Simulation summary

| formula | symmetry | case | functional | remark | result |
|---|---|---|---|---|---|
| 4H-SiC | - | Pt-for-Si substitution, on the hexagonal site of Si, net spin 1 μB at charge +1 and 2 μB at charge 0 | r2SCAN meta-GGA | the spin is unsure; such barriers missed their lab check, and real ones can be far lower | Marcus capture barrier (electron capture at charge +1) 2.09 eV; Marcus capture barrier (hole capture at charge 0) 0.34 eV |
| clean W(110) | - | reaction MoCp2H2 → C10H11Mo* + H* (by C-H scission; MoCp2H2 = bis(cyclopentadienyl)dihydridomolybdenum) at a full inhibitor layer of acetic acid (bound by AcOH → C2H3O2* + ½ H2; 7.4 per nm²), 1.48 nm² cell | r2SCAN+rVV10 | not checked against measurements; from a constrained structure, not a true saddle | transition-state energy (relative to the separated reactants) 7.72 eV; activation barrier (from the adsorbed state) 8.23 eV |
| Co_5 on Ru(0001)-(2×2)-O (0.25 ML, hcp sites) | - | lowest form found, unreacted with the surface | r2SCAN+rVV10 | this method missed its lab check; rests on an intact structure that is metastable against reacting with the surface; the slab's magnetism may be an artefact | binding energy per atom against isolated adatoms (positive if bound) 0.57 eV; binding energy per atom against free atoms (positive if bound) 4.00 eV; energy to split into adsorbed clusters of 3 and 2 atoms 0.46 eV |
| Zr_W–V_S complex in free-standing monolayer 2H-WS2 | - | - | HSE06 hybrid DFT | the spin is unsure; such sites, shapes and spins missed their lab check | net spin moment (charge +1) 3 μB; net spin moment (charge 0) 2 μB |
| α-GaN | - | Sb-for-N substitution, charge +1, spin 1/2, about C1 symmetry, nucleus: Ga with 3 N at 1.93 Å and 1 Sb at 2.40 Å, 2.4 Å from the atom with the most spin | r2SCAN on HSE06 geometries | - | quadrupole coupling eQVzz/h of ⁶⁹Ga 17.6 MHz; net spin on the atom (in its Voronoi cell) -0.003 electrons |
| Hhfac adsorbed on Rh(111) | - | Hhfac: hexafluoroacetylacetone (enol) | rev-vdW-DF2 | - | shortest bond from adsorbate O to surface Rh 2.07 Å; shortest bond from adsorbate C to surface Rh 2.11 Å; longest O-C bond length within the adsorbate 1.40 Å; longest C-C bond length within the adsorbate 1.53 Å; longest C-F bond length within the adsorbate 1.36 Å |
| a-Ga-Zn-O (cation ratio Ga:Zn = 5:1) | - | O atom (bonded to 2 Ga and 1 Zn; 3.06 Å from the defect) at interstitial H (charge -1; as H on metal; nearest metals Ga at 1.5 Å, Ga at 1.8 Å, Ga at 3.0 Å, Ga at 3.1 Å and Ga at 3.2 Å) | LAK on r2SCAN geometries | such values missed their lab check; a learned potential made the glass; usually not the lowest form at this charge | quadrupole coupling C_Q of ¹⁷O -4.40 MHz |
| gas-phase dissociation NiCl2(NHMe2) → NiCl2 + HNMe2 | - | - | B2GP-PLYP-D3(BJ)//ωB97X-D3(BJ) | not checked against measurements | bond dissociation energy at 0 K 1.51 eV |
| unsupported 4-cation-layer (011) slab cleaved from ferroelectric o-HfO2 (Pca21) | - | polar axis c, with 1 × (OH⁻ added on the positive face and H⁺ added on the negative face) per 37 Å² cell | r2SCAN+rVV10 | the same calculation in HSE06 missed its lab check; sensitive to the arrangement of H; the k-mesh can miss a band edge | ionisation energy (from the bulk band edge, polarization's positive face) 7.36 eV; ionisation energy (from the bulk band edge, polarization's negative face) 6.20 eV |
| Ruddlesden-Popper Ba2TiO4 | - | (001) film at 0% biaxial strain, space group Fmm2, the ideal Ruddlesden-Popper cell's axes a ≤ b, single domain at 0 K and fixed strain | GGA-PBEsol | the same calculation in r2SCAN+rVV10 missed its lab check; functionals disagree on whether it's polar; the cell is polar, so this may be a frozen ferroelectric's response | lowest principal static permittivity 21.0; middle principal static permittivity 114; highest principal static permittivity 189 |
| bond breaking in a free NbF molecule to give neutral Nb and F atoms | - | - | r2SCAN-D4//ωB97X-D3(BJ) | not checked against measurements | bond dissociation energy at 0 K 5.84 eV |
| ZnInGaO4 | #160 | Hf-for-Zn substitution | HSE06 hybrid DFT | - | distance from the Hf atom to its nearest neighbour, O (charge +2) 1.97 Å; displacement of the Hf atom from the lattice site (charge +2) 0.06 Å |
| (101)-oriented alpha-cristobalite SiO2 with 4.9 Q3 Si-OH surface sites per nm² | - | band of the Hf-O stretch of OH bonded to Hf (the 3rd highest in wavenumber of 3 such; 2 modes per cell) at the reacting site before the step Hf-O-H* + HfCl4 → Hf-O-HfCl3* + HCl (earlier: HfCl4 binds at O-H and loses Cl as HCl, then H2O replaces the grafted group's Cl with OH, releasing HCl (three times)), 1.6 nm² cell | rev-vdW-DF2 | not checked against measurements | infrared intensity (per cell, field normal to the surface) 5.6 km/mol |
| reaction step from MoO2Br2* and Si(CH3)3* to MoO2Br* and SiBr(CH3)3* on the Mo(110) facet | - | - | rev-vdW-DF2 | this method missed its lab check; the saddle is only one stage's, and another may be higher; DFT didn't follow the whole path | activation barrier from the separately adsorbed reactants 2.33 eV |
| gaseous SeO2Br⁺ | - | singlet, rearranged, cation of: bromodioxoselenium | ωB97X-D3(BJ) | - | Hirshfeld charge on the Se atom 0.91 e; least positive Hirshfeld charge on one O atom -0.13 e; most positive Hirshfeld charge on one O atom -0.11 e; Hirshfeld charge on the Br atom 0.33 e |
| reaction TiCpCl2* → TiCl2* + (Cp)* on Al-terminated Al3Ti(110) | - | - | r2SCAN+rVV10//rev-vdW-DF2 | the same calculation in rev-vdW-DF2 missed its lab check; may include the slab's own magnetism; DFT didn't follow the whole path; an earlier saddle may be higher | activation barrier from the adsorbed reactant 1.55 eV |
| MoO_ads → Mo_ads + O_ads on tetragonal-phase MoSi2(112), Si-terminated | - | - | r2SCAN+rVV10//rev-vdW-DF2 | this method puts whole depositions too far uphill | reaction energy (each species adsorbed separately) 0.48 eV |
| gaseous Mo(OAc)3⁺ | - | triplet, cation of: tris(acetato)molybdenum | ωB97M-V//ωB97X-D3(BJ) | the singlet is spin-contaminated, so the true gap is probably about twice this | electronic energy of the singlet relative to the triplet 0.37 eV |
| freestanding ZrO2 membrane with (112) faces and 8 cation layers, derived from the tetragonal P42/nmc polymorph | - | indexed on a 3.6 × 3.6 × 5.2 Å cell, with 1 NH3 taken up on each face per 37 Å² cell | LDA on r2SCAN+rVV10 geometries | not checked against measurements; it may have no barrier to the lower form; sensitive to the arrangement of H; only metastable | magnitude of the difference between its faces' vacuum levels 0.15 eV |
| clean Ir(111) | - | Hf atom (bonded to 4 Cl, and to 2 Ir of the surface) of intact adsorbed HfCl4, coverage 0.98 per nm² | r2SCAN ΔSCF on r2SCAN+rVV10 geometries | not checked against measurements; less sure for a transition metal in a compound | core-level Hf 4f7/2 binding-energy shift (relative to Hf bonded to 4 Cl in gaseous HfCl4, after adding the adsorbate-free surface's work function) -3.02 eV; initial-state part of the Hf 4f7/2 shift (relative to Hf bonded to 4 Cl in gaseous HfCl4, after adding the adsorbate-free surface's work function) -0.28 eV; final-state (screening) part of the Hf 4f7/2 shift (relative to Hf bonded to 4 Cl in gaseous HfCl4, after adding the adsorbate-free surface's work function) -2.74 eV |
| TiN | #225 | unsupported (110) film with a thickness of 2.99 nm, made, 20 atomic layers, 300 K, current along [1-10] | PBEsol on rescaled r2SCAN geometries | not checked against measurements | ballistic conductance per width (Fermi level shifted by -0.2 eV) 32.4 G₀/nm; ballistic conductance per width (Fermi level shifted by -0.1 eV) 32.2 G₀/nm; ballistic conductance per width (Fermi level shifted by +0.1 eV) 33.0 G₀/nm; ballistic conductance per width (Fermi level shifted by +0.2 eV) 34.2 G₀/nm |
| TlCu6S4 | #139 | r2SCAN structure | HSE06 hybrid DFT | - | ballistic conductance per area (across the (001) plane) 0.0884 ×10¹⁵ S/m²; ballistic conductance per area (across the (100) plane) 0.251 ×10¹⁵ S/m²; ballistic conductance per area (across the (110) plane) 0.220 ×10¹⁵ S/m²; ballistic conductance per area (across the (101) plane) 0.249 ×10¹⁵ S/m²; ballistic conductance per area (across the (111) plane) 0.219 ×10¹⁵ S/m² |
| gaseous GeMe3Cl | - | name: chlorotrimethylgermane | r2SCAN-D4//ωB97X-D3(BJ) | not checked against measurements | vertical ionization energy 9.79 eV; adiabatic ionization energy 9.25 eV |
| hexagonal La2O3 | #164 | complex formed by the O vacancy and the O vacancy, charge -3, spin 3/2, on the O site with 4 La at a mean 2.39 Å and the O site with 4 La at a mean 2.39 Å, about C2h symmetry, nucleus: La with 5 O at 2.40 to 2.90 Å, with the most spin, mean of 2 alike | HSE06 hybrid DFT | hardly checked against measurements for such a metal; the ground state is unsure; the orbital term is left out, and may be large; the isotropic part lacks core polarization | principal ¹³⁹La hyperfine value (smallest in size) 127 MHz; principal ¹³⁹La hyperfine value (middle in size) 131 MHz; principal ¹³⁹La hyperfine value (largest in size) 146 MHz |